otherwise H-terminated Si(110), reaction GeH3CH3(g) → GeH2CH3* + H* (dissociative adsorption) at two bonded surface atoms (bare Si and bare Si), in-plane supercell area 1.25 nm² / transition-state theory on HSE06-D3(BJ)//r2SCAN+rVV10 (remark: r2SCAN+rVV10 missed its lab check on barriers) / decadic logarithm of the rate per available site in 1/s, from the gas phase over the barrier, at 1 Torr and 400 °C 2.9 / decadic logarithm of the rate per available site in 1/s, from the gas phase over the barrier, at 1 Torr and 600 °C 2.7 / decadic logarithm of the rate per available site in 1/s, from the gas phase over the barrier, at 1 Torr and 800 °C 2.5 / decadic logarithm of the rate per available site in 1/s, from the gas phase over the barrier, at 1 Torr and 1000 °C 2.5 / log₁₀ of the first-order rate constant for reaction from the adsorbed state, in s⁻¹, at 400 °C 9.4 / log₁₀ of the first-order rate constant for reaction from the adsorbed state, in s⁻¹, at 600 °C 10.1
gas-phase dissociative ionization e⁻ + Ga(C5Me5) → Ga + C5Me5⁺ + 2 e⁻ / PBE0-D3(BJ)//ωB97X-D3(BJ) (remark: not checked against measurements) / thermochemical threshold E_th(0 K) 9.99 eV
α-cristobalite SiO2(101) with 4.9 single silanols per nm², ordered monolayer of the silanetriol C11H24O3Si (O-H* + R-Si(OH)3 → O-Si(OH)2R* + H2O, R = undec-10-enyl), 2.45 molecules per nm², 1 per cell / rev-vdW-DF2 (remark: this kind of calculation missed its lab check; such changes were mostly too negative; the silanes aren't cross-linked) / surface-dipole contribution to the work function change on coating (vacuum-level step, no band bending) 0.15 eV
1T-hafnium disulfide, Si in an interstitial position, under the most favourable growth conditions for the dopant, Δμ_Si = 0 eV relative to the elemental phase / r2SCAN+rVV10 with HSE06 band edges (remark: a lower state may be missing; the guest may have taken a host atom's site; not converged with the cell's size; not checked against measurements) / formation energy at the VBM for charge state +4 -2.78 eV
ordered Hf0.5Zr0.5O2 in #7, complex formed by an Al atom occupying a Zr lattice site and a N atom occupying an O lattice site, ordered phase of the alloy, minimum-energy defect configuration at each q / DD-r2SCAN (remark: not checked against measurements) / relaxation volume for q = -1, E_F at the VBM -1.2 Å3 / relaxation volume ΔV_rel of the -1 charge state, Fermi energy at the conduction band edge -3.4 Å3
interstitially incorporated Rh in amorphous Ti42C17N41, atom relaxed after insertion at the largest voids, unweighted mean over sites / PBEsol on r2SCAN geometries (remark: the same calculation in r2SCAN missed its lab check; a learned potential made the glass; single hops understate the barrier to diffusion) / lowest single-hop migration barrier 1.14 eV / E_sol at the TS of the minimum-barrier hop (vs. bulk Rh) 1.14 eV
Mo(CH2CHCH2)Cp(CO)2 adsorbed on Mo(321) / detailed balance with unit sticking on optB88-vdW//rev-vdW-DF2 (remark: the same calculation in rev-vdW-DF2 missed its lab check on binding energies; some starts fell apart, so it may be short-lived) / log10 of the desorption rate constant in s⁻¹ at 200 °C -36.7 / log10 of the desorption rate constant in s⁻¹ at 300 °C -26.6 / log10 of the desorption rate constant in s⁻¹ at 400 °C -19.6
L12 Rh3Sc / DFT (PBEsol) (remark: not checked against measurements) / λ_e-ph 0.425 / transport electron-phonon coupling constant λ_tr 0.456 / ω_log 17.9 meV